First-principles data

1. Ti<sub>12</sub>Li<sub>8</sub>B<sub>32</sub>Br [R-3m, No. 166]: DFT (r2SCAN) calculated density 3.27 g/cm3, energy relative to competing phases 6 meV atom⁻¹, atomization energy per atom 5.95 eV/atom, electronic density of states at the Fermi level N(E<sub>F</sub>) 0.12 per eV per atom
2. OsSbAs [Pmn2<sub>1</sub>, No. 31]: r2SCAN+rVV10 calculated density 11.20 g/cm3, energy relative to competing phases 21 meV atom⁻¹, atomization energy per atom 4.97 eV/atom
3. NbSb2 [C2/m]: DFT (PBEsol) formation energy -0.3 eV/atom
4. Mg2InGaI6 [P21/m]: hybrid DFT (HSE06) calculated bandgap energy 2.8 eV
5. NaLa3GeS3 [I4132]: r2SCAN+rVV10 formation energy -1.9 eV/atom
6. Sn<sub>4</sub>AgPd<sub>3</sub> [P6<sub>3</sub>/mmc, No. 194], H interstitial (H<sub>i</sub>): DFT (r2SCAN) E<sub>bind</sub> (single H interstitial) -0.54 eV, relaxation volume of one H interstitial 0.7 Å3, net spin moment change of the simulation cell after inserting one hydrogen atom 0.00 μB
7. B2 LaAs, (211) slab: r2SCAN+rVV10 γ<sub>surf</sub> 0.7 J/m^2
8. Hf<sub>18</sub>Ge<sub>10</sub>O [Fmm2, No. 42], no spin: DFT (r2SCAN) formation energy -0.8 eV/atom
9. Ba2Sr2HfZr3O12 [P21/c]: DFT (r2SCAN) calculated density 6.34 g/cm3, energy relative to competing phases 8 meV atom⁻¹, atomization energy per atom 6.86 eV/atom
10. CuY<sub>2</sub>CsSe<sub>4</sub> [Cmcm, No. 63]: hybrid DFT (HSE06) net spin moment 0.0 μB per atom
11. RbZnHTe [P21/m]: r2SCAN+rVV10 net spin moment 0.0 μB per atom
12. TiSr<sub>2</sub>GeO<sub>6</sub> [Fm-3m, No. 225], (110) slab: DFT (r2SCAN) γ<sub>surf</sub> 1.3 J/m^2